Calculated properties

aluminum atom replacing molybdenum in a free-standing 2H-MoTe2 monolayer by rev-vdW-DF2 (remark: a lower bound, as the guest's own compounds aren't counted; not checked against measurements) → formation energy of the neutral defect under Mo-rich conditions, with μ_Al referenced to fcc Al 2.26 eV, formation energy of the neutral defect under Te-rich conditions, with μ_Al referenced to fcc Al 1.73 eV
an adatom of O on free-standing monolayer MoS2 (2H) under 2% biaxial compression by rev-vdW-DF2 (remark: not checked against measurements) → E_f(q = 0), O2 gas reference -0.54 eV
gold ad-atom on a single freestanding sheet of 2H-phase WS2 by DFT-HSE06 (remark: not checked against measurements) → neutral-state formation energy with face-centred cubic gold as the reference phase 2.54 eV
Ta on W's site beside O on Se's site in free-standing monolayer 2H-WSe2 by r²SCAN+rVV10 (remark: not checked against measurements) → formation energy when neutral (from bcc Ta, O2 gas, bcc W and solid Se) -2.78 eV
Bi substituting for Se in free-standing monolayer 1T-PtSe2 by rev-vdW-DF2 (remark: not checked against measurements) → ΔHf for q = 0 with solid Bi and solid Se as reservoirs 1.06 eV
Si on Mo's site in free-standing monolayer 2H-MoSe2 by r²SCAN+rVV10 (remark: a lower bound, as the guest's own compounds aren't counted; not checked against measurements) → neutral-state formation energy, Mo-rich, relative to Si in the cubic diamond structure (Fd-3m) 3.75 eV, neutral-state formation energy, Se-rich, relative to Si in the cubic diamond structure (Fd-3m) 1.70 eV
vacancy on an outer site of S in free-standing monolayer TiS3 by DFT-HSE06 (remark: not checked against measurements) → E_f^0 referenced to α-sulfur 0.19 eV, E_f (q = 0, Ti-rich) -1.30 eV, E_f (q = 0, S-rich) 0.19 eV
Re-doped Janus 2H-WSSe monolayer, Re on the W sublattice, free-standing by rev-vdW-DF2 (remark: not checked against measurements) → defect formation energy in the neutral charge state, with chemical potentials set by hcp Re and bcc W 1.70 eV
In_B next to an adsorbed H atom in freestanding single-layer h-BN by r²SCAN+rVV10 (remark: depends on the cell's size; not checked against measurements) → formation energy when neutral (from solid In, H2 gas and α-B) 5.34 eV
C_Se in free-standing monolayer InSe by r²SCAN+rVV10 (remark: a lower bound, as the guest's own compounds aren't counted; not checked against measurements) → ΔHf of the neutral defect, In-rich, C referenced to graphite 3.75 eV, ΔHf of the neutral defect, Se-rich, C referenced to graphite 4.95 eV
OH on S's site in free-standing monolayer GaS by rev-vdW-DF2 (remark: not checked against measurements) → formation energy when neutral (from O2 gas, H2 gas and α-S) -0.36 eV